Calculated properties

Crystal, Symmetry, Theory, Remark, Excess enthalpy over a mechanical mixture of R3c ZnGeO3 and R3c CdGeO3 [meV atom⁻¹]
ZnCdGe2O6, #146, DFT-LDA, doubtful: it includes the strain energy of another functional's geometry, 21.77